According to Boltzmann equation in r2SCAN, with Ba's mass set to 87.6, BaPb3Dy2Ta2O12 (P21) (temperature: 300, mass of: Ba, mass: 87.6) has a share of the lattice thermal conductivity that is tunnelling between modes at 300 K by the Boltzmann equation in r2SCAN, with one element's mass changed of 56.15 %, a share of the heat-carrying phonons' scattering that is by four-phonon collisions at 300 K by the Boltzmann equation in r2SCAN, with one element's mass changed of 16.9 %, a free path beyond which half of the heat is carried at 300 K by the Boltzmann equation in r2SCAN, with one element's mass changed of 12.9 nm, a lattice thermal conductivity along a at 300 K by the Boltzmann equation in r2SCAN, with one element's mass changed of 1.08 W/(m K), a lattice thermal conductivity along b at 300 K by the Boltzmann equation in r2SCAN, with one element's mass changed of 0.97 W/(m K) and a lattice thermal conductivity along c at 300 K by the Boltzmann equation in r2SCAN, with one element's mass changed of 1.15 W/(m K).